DFT results

Hf4VIr3 [I4/mmm]
functional: r²SCAN
unscreened Drude ħω_p: 3.82 eV
minimum unscreened plasma energy over polarizations: 2.72 eV
lowest bulk plasmon energy: 15.87 eV
solar energy absorption of an opaque layer: 41 %
T_lum (film thickness 10 nm): 19 %
width of the energy range where the principal components of Re ε differ in sign: 0.00 eV

Zr₃CSbN [P3̄m1, No. 164]
functional: r²SCAN
unscreened Drude ħω_p: 4.36 eV
minimum unscreened plasma energy over polarizations: 3.85 eV
lowest bulk plasmon energy: 18.11 eV
plasmonic quality factor −ε_1/ε_2 at 633 nm: 0.45
solar energy absorption of an opaque layer: 37 %
T_lum (film thickness 10 nm): 29 %

Na [Im-3m]
functional: r²SCAN
unscreened Drude ħω_p: 6.12 eV
lowest bulk plasmon energy: 5.98 eV
plasmonic quality factor −ε_1/ε_2 at 633 nm: 17
solar energy absorption of an opaque layer: 4 %
T_lum (film thickness 10 nm): 82 %
mean imaginary part of the interband dielectric function from 800 to 2500 nm: 0.00
lab value: plasma energy = 5.91 eV (from optical plasma edge, core polarisation neglected)

Ga₄ZnNi₃La₂ [P4̄m2, No. 115]
functional: r²SCAN
unscreened Drude ħω_p: 4.15 eV
minimum unscreened plasma energy over polarizations: 3.02 eV
lowest bulk plasmon energy: 13.34 eV
plasmonic quality factor −ε_1/ε_2 at 633 nm: 0.47
solar energy absorption of an opaque layer: 38 %
T_lum (film thickness 10 nm): 34 %

Rh₃SrSi₂ [P6/mmm, No. 191]
functional: r²SCAN
unscreened Drude ħω_p: 5.09 eV
minimum unscreened plasma energy over polarizations: 2.90 eV
lowest bulk plasmon energy: 17.48 eV
plasmonic quality factor −ε_1/ε_2 at 633 nm: 0.26
solar energy absorption of an opaque layer: 40 %
T_lum (film thickness 10 nm): 30 %

Sn₆Ru₄Ca [I4̄2m, No. 121]
functional: r²SCAN
unscreened Drude ħω_p: 1.16 eV
minimum unscreened plasma energy over polarizations: 1.07 eV
lowest bulk plasmon energy: 14.58 eV
solar energy absorption of an opaque layer: 54 %
T_lum (film thickness 10 nm): 27 %
width of the energy range where the principal components of Re ε differ in sign: 0.00 eV

Zn₃Pt₄Sr₂Si [P4̄m2, No. 115]
functional: r²SCAN
unscreened Drude ħω_p: 4.44 eV
minimum unscreened plasma energy over polarizations: 2.84 eV
lowest bulk plasmon energy: 11.98 eV
plasmonic quality factor −ε_1/ε_2 at 633 nm: 0.46
solar energy absorption of an opaque layer: 36 %
T_lum (film thickness 10 nm): 30 %

La2IrZn5 [Cmcm]
functional: r²SCAN
unscreened Drude ħω_p: 3.15 eV
minimum unscreened plasma energy over polarizations: 2.45 eV
lowest bulk plasmon energy: 12.71 eV
plasmonic quality factor −ε_1/ε_2 at 633 nm: 0.48
solar energy absorption of an opaque layer: 33 %
T_lum (film thickness 10 nm): 27 %

AgRuY₂ [P4/mmm, No. 123]
functional: r²SCAN
unscreened Drude ħω_p: 5.27 eV
lowest bulk plasmon energy: 11.56 eV
plasmonic quality factor −ε_1/ε_2 at 633 nm: 0.20
solar energy absorption of an opaque layer: 41 %
T_lum (film thickness 10 nm): 33 %
width of the energy range where the principal components of Re ε differ in sign: 0.00 eV

In₂Ru₃La₅ [I2₁3, No. 199]
functional: r²SCAN
unscreened Drude ħω_p: 1.58 eV
lowest bulk plasmon energy: 11.09 eV
solar energy absorption of an opaque layer: 44 %
T_lum (film thickness 10 nm): 18 %
mean imaginary part of the interband dielectric function from 800 to 2500 nm: 34

ZnRu [P4/nmm, No. 129]
functional: r²SCAN
unscreened Drude ħω_p: 3.37 eV
minimum unscreened plasma energy over polarizations: 3.25 eV
lowest bulk plasmon energy: 12.34 eV
solar energy absorption of an opaque layer: 39 %
T_lum (film thickness 10 nm): 8 %
width of the energy range where the principal components of Re ε differ in sign: 0.00 eV

AuZr₄C₂S [P6̄m2, No. 187]
functional: r²SCAN
unscreened Drude ħω_p: 3.18 eV
minimum unscreened plasma energy over polarizations: 2.17 eV
lowest bulk plasmon energy: 17.21 eV
plasmonic quality factor −ε_1/ε_2 at 633 nm: 0.05
solar energy absorption of an opaque layer: 48 %
T_lum (film thickness 10 nm): 38 %

Zn₅CuNi₄ [P4/mmm, No. 123]
functional: r²SCAN
unscreened Drude ħω_p: 6.41 eV
minimum unscreened plasma energy over polarizations: 5.70 eV
lowest bulk plasmon energy: 12.81 eV
plasmonic quality factor −ε_1/ε_2 at 633 nm: 0.74
solar energy absorption of an opaque layer: 34 %
T_lum (film thickness 10 nm): 36 %

AgPu2S4 [Fd-3m]
functional: r2SCAN+rVV10
unscreened Drude ħω_p: 0.61 eV
lowest bulk plasmon energy: 14.97 eV
solar energy absorption of an opaque layer: 75 %
T_lum (film thickness 10 nm): 65 %
mean imaginary part of the interband dielectric function from 800 to 2500 nm: 3.3

ordered Mg₀.₅Zn₀.₅Ga [P4/mmm, No. 123]
functional: r²SCAN
unscreened Drude ħω_p: 10.47 eV
minimum unscreened plasma energy over polarizations: 9.92 eV
lowest bulk plasmon energy: 13.47 eV
plasmonic quality factor −ε_1/ε_2 at 633 nm: 1.5
solar energy absorption of an opaque layer: 14 %
T_lum (film thickness 10 nm): 11 %

GaZnScGe [Pmmm, No. 47]
functional: r²SCAN
unscreened Drude ħω_p: 6.85 eV
minimum unscreened plasma energy over polarizations: 6.56 eV
lowest bulk plasmon energy: 15.15 eV
plasmonic quality factor −ε_1/ε_2 at 633 nm: 0.41
solar energy absorption of an opaque layer: 30 %
T_lum (film thickness 10 nm): 16 %